DFT results

PBE+D3(BJ) run on Sn2Mo2S7Se (P3m1) finished: a = 3.368 Å, cell parameter along the c axis = 24.13 Å, crystallographic density Dx = 5.133 g cm⁻³, average nearest-neighbor distance = 2.515 Å, shortest Mo–X distance (X in the first shell) = 2.454 Å, maximum first-shell Mo–neighbour separation r_max = 2.456 Å
LDA (VWN) run on ZrTiSi2 (Cmmm) finished: density of states within about 0.2 eV of the Fermi energy = 0.568 states/eV per atom
HSEsol run on ZrPtSe4, isolated sheet finished: calculated direct gap Eg,dir = 1.556 eV
PBEsol run on ZrTa2Ge3 (P-3m1) finished: V/N = 18 Å³ per atom
PBEsol run on Co2Cu (P-3m1) finished: magnetic moment = 1.0 Bohr magnetons per atom
r2SCAN run on AgCu (P4/mmm), +3% strain applied along the [001] axis finished: crystallographic density Dx = 9.783 g cm⁻³, average nearest-neighbor distance = 2.739 Å, shortest Ag–X distance (X in the first shell) = 2.739 Å, maximum first-shell Ag–neighbour separation r_max = 2.743 Å, mean ε_trans = -1.118 % [lab value: unstrained AgCu (amorphous): density 9.75 g/cm³ (metallic glass)]
SevenNet-l3i5+D3(BJ) (machine-learned potential) run on Al2CO (F-43m) finished: bulk modulus = 151 GPa
PW91 run on ThCr2Si2-type BaZn2P2 (remark: doubtful) finished: density of states within about 0.2 eV of the Fermi energy = 0.035 states/eV per atom
r2SCAN+rVV10 run on Pt3Zn3GaSn (Amm2) finished: density of states within about 0.2 eV of the Fermi energy = 0.286 states/eV per atom
AM05 run on CdHgS2 (Cm), +1% uniaxial strain along [100] finished: hole effective mass mh* harmonically averaged over directions = 0.177 m_0, energy relative to the unstrained structure = 0.370 meV/atom, uniaxial stress (+ tensile, − compressive) = 0.472 GPa
PBEsol+D3(BJ)-ATM run on ZnSe (P4/nmm), +1.5% (001) biaxial strain finished: calculated VBM–CBM gap = 1.2 eV [lab value: ZnSe (F-43m): band gap 2.7 eV (p-type)]
PBEsol run on NbVMoO8 (Cm), +2% strain applied along the [001] axis finished: hole effective mass mh* harmonically averaged over directions = 2.147 m_0, energy relative to the unstrained structure = 1.372 meV/atom, uniaxial stress (+ tensile, − compressive) = 2.008 GPa